Q: What does r²SCAN give for Fe2Pd in #227?
A: The density of states within about 0.4 eV of the Fermi level is 0.524 states/eV per atom, the spin polarisation near the Fermi level is -49.63 % and the largest spin moment on one atom is 2.864 μB.

Task: estimate the N12 result for a (11-20)-oriented Al2AsB2P3 surface in #156 (film thickness 8.8 Å).
Answer: ionization potential 4.9 eV

Task: estimate the MS0 result for the (110) surface of NaLi2Sb in Fm-3m (21.5 Å film).
Answer: computed smallest direct gap 1.245 eV

Task: estimate the PBEsol+U result for F5Li2Mn in #2.
Answer: largest spin moment on one atom 3.768 μB

Task: estimate the HSE06 result for substitutional Cl on the I site (Cl_I) (site 2 of 2) in a sheet of Bi2I2SSe (site fraction 1/12).
Answer: lattice constant a 4.208 Å, lattice constant b 7.441 Å, height between the outermost atoms 3.991 Å, mean distance from the doped site to its 3 nearest neighbours 2.977 Å and change in area per atom -0.614 %

Task: estimate the PBEsol result for LuNb2ScSi2 in #99.
Answer: volume 19 Å³ per atom

Q: What does rVV10 give for the (110) surface of Rh8Pd in I4/mmm (11.4 Å film)?
A: The density of states within about 0.2 eV of the Fermi level is 1.620 states/eV per atom.

Task: estimate the PBEsol result for substitutional Ge on the Si site (Ge_Si) (5-fold site) in Au4Si3Sr2Zn in #21 (site fraction 1/9).
Answer: density of states within about 0.4 eV of the Fermi level 0.389 states/eV per atom

Q: What does MS0 give for a neutral Ca vacancy in CaMoSiO5 in C2/c (32-atom cell, from the pure elements) (remark: doubtful: it includes the strain energy of another functional's geometry)?
A: The formation energy is 5.0 eV.

Task: estimate the PET-OMat-S (machine-learned potential) result for Fe4Mn in #139.
Answer: volume 11 Å³ per atom

Task: estimate the HSE06 result for a (110)-oriented Ru5SnTi4 surface in #123 (film thickness 8.7 Å).
Answer: computed band gap 0.0 eV

Q: What does r²SCAN give for a (11-20)-oriented AuBa3 surface in #166 (film thickness 9.2 Å)?
A: The mean distance to the nearest neighbour is 3.532 Å, the distance between the film's outermost nuclei is 7.014 Å and the shortest distance between two atoms is 3.208 Å.

Q: What does HSE06 give for a (110)-oriented Co2Fe3Pd surface in #123 (film thickness 3.8 Å)?
A: The computed band gap is 0.0 eV.

Q: What does PBEsol give for a (110)-oriented As2Ga3P surface in #20 (film thickness 15.9 Å)?
A: The electron affinity is 4.1 eV.

Q: What does MACE-MPA-0+D3(BJ) (machine-learned potential) give for half-Heusler GeNiTi?
A: The longitudinal speed of sound in a polycrystal is 5.981 km/s, the transverse speed of sound in a polycrystal is 3.221 km/s and the elastic Debye temperature is 438.0 K.

Q: What does LDA give for Sb substituting for Sn in Nb5Sn in C2/m (1 in 4) (remark: doubtful: it includes the strain energy of another functional's geometry)?
A: The substitution energy is -0.1 eV.

Q: What does r2SCAN+SOC give for a neutral vanadium monovacancy (v_V) in GaRhV6 in #200 (relative to the pure elements, supercell of 32 atoms)?
A: The formation energy is 2.6 eV.

Q: What does PBEsol give for ordered Mo0.5W0.5Pt2Si3 in #6?
A: The density of states within about 0.4 eV of the Fermi level is 0.213 states/eV per atom and the energy of mixing from MoPt2Si3 and WPt2Si3 in the Pmc21 structure is -0.533 meV/atom.

Q: What does PET-OMat-S (machine-learned potential) give for La3PSb5Y3 in #1?
A: The transverse speed of sound in a polycrystal is 2.261 km/s and the elastic Debye temperature is 238.3 K.

Q: What does vdW-DF2 give for a neutral La-on-Ga antisite in La2Cu3Ga in Fmmm (36-atom cell, from the pure elements) (remark: doubtful: it includes the strain energy of another functional's geometry)?
A: The formation energy is 2.8 eV.

Q: What does PBEsol give for O6S2Sm6Te in #162?
A: The volume is 18 Å³ per atom.

Q: What does TM give for a (11-20)-oriented AlRu4Ta3 surface in #166 (film thickness 10.9 Å)?
A: The work function is 4.7 eV.

Task: estimate the r2SCAN+D3(BJ)-ATM result for the (001) surface of MgGaAs in C2 (7.5 Å film).
Answer: density of states within about 0.2 eV of the Fermi level 0.050 states/eV per atom

Task: estimate the LDA result for a neutral Al monovacancy (V_Al) in AlBrI2 in #8 (relative to the pure elements, supercell of 36 atoms) (remark: doubtful: it includes the strain energy of another functional's geometry).
Answer: formation energy 3.9 eV

Q: What does HSE06 give for a sheet of CaIMgSb?
A: The computed widest gap near the Fermi level is 2.132 eV and the computed gap between filled and empty levels is 2.132 eV.

Task: estimate the HISS result for a neutral Ni monovacancy (V_Ni) in CuNi3Y2 in #194 (36-atom simulation cell).
Answer: density of states within about 0.4 eV of the Fermi level 0.390 states/eV per atom

Q: What does WC give for Mo2O10TaV in #99?
A: The density of states within about 0.4 eV of the Fermi level is 0.264 states/eV per atom, the spin polarisation near the Fermi level is -5.44 % and the largest spin moment on one atom is 0.706 μB.

Q: What does r²SCAN give for a neutral Cu antisite on the Ge site (Cu_Ge) in Cu2Ge in #129 (Cu-rich limit, 24-atom supercell)?
A: The formation energy is 0.8 eV.

Task: estimate the r²SCAN result for C2HfTi2 in #166.
Answer: volume 13 Å³ per atom

Task: estimate the optB86b-vdW result for substitutional Hf on the Zn site (Hf_Zn) in spinel Ga2O4Zn in #227 (site fraction 1/8) (remark: doubtful: it includes the strain energy of another functional's geometry).
Answer: substitution energy -1.0 eV

Task: estimate the WC result for a (010)-oriented CoGeZr surface in #62 (film thickness 5.8 Å).
Answer: work function 4.0 eV

Q: What does HSE06 give for a neutral Mg monovacancy (V_Mg) in In9Mg2Sr3 in #12 (relative to the pure elements, supercell of 28 atoms) (remark: doubtful: it includes the strain energy of another functional's geometry)?
A: The formation energy is 0.4 eV.